CaHfSiO5 (C2/c)
functional: DFT (r2SCAN)
mass density: 5.35 g/cc

strontium titanium tantalum oxide Sr2TiTaO6 (P-1)
functional: r2SCAN+U
mass density: 6.52 g/cc